| crystal | symmetry | case | theory | distance from O to Al (the 2 nearest Al among the neighbors of O and of its starting site) [Å] | stretching force constant between O and Al (the 2 nearest Al among the neighbors of O and of its starting site) [eV/Å²] | distance from O to Al (the 3rd nearest Al among the neighbors of O and of its starting site) [Å] | stretching force constant between O and Al (the 3rd nearest Al among the neighbors of O and of its starting site) [eV/Å²] | distance from O to Al (the 4th nearest Al among the neighbors of O and of its starting site) [Å] | stretching force constant between O and Al (the 4th nearest Al among the neighbors of O and of its starting site) [eV/Å²] |
|---|---|---|---|---|---|---|---|---|---|
| zincblende aluminum phosphide | #216 | oxygen atom occupying a phosphorus lattice site (OP), charge -1, O relaxed off the site | hybrid DFT (HSE06) | 1.84 | 8.1 | 1.99 | 1.1 | 3.04 | 0.6 |